Task: estimate the DFT-r2SCAN result for a dilute Ga solute in CuTiGe [#62] (remark: it replaces Ge).
Answer: enthalpy of dissolution per solute atom at saturation 0.47 eV and solute relaxation volume 0.4 Å³ per solute atom

Task: estimate the DFT-r2SCAN result for a dilute Cu solute in Rh3Y7 [#186] (remark: it replaces Rh).
Answer: enthalpy of dissolution per solute atom at saturation 0.31 eV and solute relaxation volume 1.7 Å³ per solute atom

Task: estimate the DFT-r2SCAN result for a dilute Nb solute on Al's site in AlB2 [P6/mmm].
Answer: enthalpy of dissolution per solute atom at saturation 0.67 eV and solute relaxation volume 2.0 Å³ per solute atom

Q: What does DFT-r2SCAN give for a dilute Cu solute in FeSi-type manganese monosilicide (remark: it replaces Mn)?
A: The enthalpy of dissolution per solute atom at saturation is 0.64 eV and the solute relaxation volume is -1.5 Å³ per solute atom.

Task: estimate the r²SCAN+rVV10 result for a dilute Mn solute in 1T-vanadium disulfide [#164] (remark: it replaces V).
Answer: enthalpy of dissolution per solute atom at saturation 0.05 eV, solute relaxation volume 2.1 Å³ per solute atom and magnetic moment of the solute atom 3.0 μ_B

Q: What does DFT-r2SCAN give for a dilute Mn solute in Ti3Se4 [#12] (remark: it replaces Ti)?
A: The enthalpy of dissolution per solute atom at saturation is -0.07 eV, the solute relaxation volume is 1.8 Å³ per solute atom and the magnetic moment of the solute atom is 4.2 μ_B.

Q: What does DFT-r2SCAN give for a dilute Sb solute in TiGeSi [C2/c] (remark: it replaces Si)?
A: The enthalpy of dissolution per solute atom at saturation is 0.46 eV and the solute relaxation volume is 10.1 Å³ per solute atom.

Q: What does DFT-r2SCAN give for a dilute V solute in fluorite-type CoSi2 [Fm-3m] (remark: it replaces Si)?
A: The enthalpy of dissolution per solute atom at saturation is 0.73 eV and the solute relaxation volume is 2.6 Å³ per solute atom.

Task: estimate the DFT-r2SCAN result for a dilute Ta solute in Co2MnAl [Fm-3m] (remark: it replaces Mn).
Answer: enthalpy of dissolution per solute atom at saturation -0.14 eV, solute relaxation volume 7.3 Å³ per solute atom and magnetic moment of the solute atom -0.2 μ_B

Q: What does DFT-r2SCAN give for a dilute Mn solute in tetragonal diiron boride (remark: it replaces Fe)?
A: The enthalpy of dissolution per solute atom at saturation is 0.22 eV, the solute relaxation volume is 1.2 Å³ per solute atom and the magnetic moment of the solute atom is 2.6 μ_B.

Q: What does DFT-r2SCAN give for a dilute Co solute in ThRhGa [P-62m] (remark: it replaces Rh)?
A: The enthalpy of dissolution per solute atom at saturation is -0.01 eV and the solute relaxation volume is -4.8 Å³ per solute atom.

Task: estimate the DFT-r2SCAN result for a dilute Cr solute in Ni4B3 [C2/c] (remark: it replaces Ni).
Answer: enthalpy of dissolution per solute atom at saturation 0.73 eV, solute relaxation volume 1.3 Å³ per solute atom and magnetic moment of the solute atom 1.4 μ_B

Q: What does DFT-r2SCAN give for a dilute La solute in isoferroplatinum (Pt3Fe) (remark: it replaces Fe)?
A: The enthalpy of dissolution per solute atom at saturation is 2.52 eV and the solute relaxation volume is 17.0 Å³ per solute atom.

Task: estimate the DFT-r2SCAN result for a dilute Au solute in Ga5CoSc3 [#189] (remark: it replaces Co).
Answer: enthalpy of dissolution per solute atom at saturation -0.57 eV and solute relaxation volume 9.5 Å³ per solute atom

Q: What does DFT-r2SCAN give for a dilute W solute in Sc3Mg2In [P-3m1] (remark: it replaces In)?
A: The enthalpy of dissolution per solute atom at saturation is 0.50 eV and the solute relaxation volume is -6.9 Å³ per solute atom.

Q: What does DFT-r2SCAN give for a dilute Bi solute in trigonal V6C5 (remark: it replaces V)?
A: The enthalpy of dissolution per solute atom at saturation is 7.48 eV and the solute relaxation volume is 11.7 Å³ per solute atom.